Calculated properties

formula	space group	system	method	remark	formation energy [eV per atom]
Sn2Cu2PtCoZr2	P-4m2, no. 115	-	PBEsol	-	-0.47
PdCuGa2	P4/mmm	-	PBEsol	-	-0.33
ScInS2	P2, no. 3	-	BEEF-vdW	doubtful: it includes the strain energy of another functional's geometry	-1.11
Cu2Fe3Co3	Cmmm, no. 65	-	r2SCAN	-	0.02
ZnPt2Co	P4mm, no. 99	-	PBEsol	-	-0.16
AcLi2NaP2	P-3m1, no. 164	-	r2SCAN	-	-1.08
SnSTe	P21/m, no. 11	-	r2SCAN+rVV10	-	-0.31
Nb2Pt3S8	P-3m1, no. 164	-	PET-MAD-S 1.6+D3(BJ) (machine-learned potential)	-	-0.67
In4SrBaO8	P-31m, no. 162	-	SevenNet-l3i5 (machine-learned potential)	-	-1.80
P2Se	P-3m1	-	HSE06	doubtful: it includes the strain energy of another functional's geometry	0.15
CdMoN2	P63mc	-	vdW-DF3-opt1	-	-0.29
Ni5Si	C2/m, no. 12	-	r2SCAN	-	-0.26
InPtTi	P63/mmc, no. 194	-	PET-MAD-S 1.6 (machine-learned potential)	-	-0.65
ordered Sn0.5Si0.5O2	P312, no. 149	ordered, space group P312, 12% unlike pairs	rSCAN	doubtful: it includes the strain energy of another functional's geometry	-2.22
ZrTiSe4	C2/m	-	PBEsol	-	-1.06
TlNiTe	C2/m, no. 12	-	r2SCAN	-	-0.13
AuCuCo6	P2/m, no. 10	-	N12	-	0.18
In4Ag2Au	C2/m, no. 12	-	HSE06	-	-0.11
CuAgSr2S2F2	P-4m2, no. 115	-	PET-MAD-S 1.6 (machine-learned potential)	-	-2.28
Ga8AuAg3Ti4	I4/mmm, no. 139	-	MACE-MPA-0 (machine-learned potential)	-	-0.31
Hf5Ga2N3	R-3m	-	PET-MAD-S 1.6 (machine-learned potential)	-	-1.35
Mo5Ta2Ti	I4/mmm, no. 139	-	PET-MAD-S 1.6 (machine-learned potential)	-	-0.15
As6S2Te7	C2/m, no. 12	-	rev-vdW-DF2	-	-0.03
CaMgPb2P4	Aem2	-	AM05	doubtful: it includes the strain energy of another functional's geometry	-0.09
RuNb	P4/nmm, no. 129	-	HSE06	doubtful: it includes the strain energy of another functional's geometry	-0.22
V3Al	P63/mmc	-	HSE06	-	-0.14
GeBiSe3	R-3, no. 148	-	PET-OMAD-S+D3(BJ) (machine-learned potential)	-	-0.31
GaHg3Sr4	Pmm2, no. 25	-	PBEsol	-	-0.50
B4PBiSb2	Pmm2, no. 25	-	PET-MAD-S 1.6 (machine-learned potential)	-	0.34
AuPd2V	Cmcm, no. 63	-	SevenNet-0 (machine-learned potential)	not the ground state	-0.22
CaPb2Se3	I4/mmm	-	LDA	-	-1.12
Hf2Ir2Co2InGa	P-4m2	-	OFR2	doubtful: it includes the strain energy of another functional's geometry	-0.49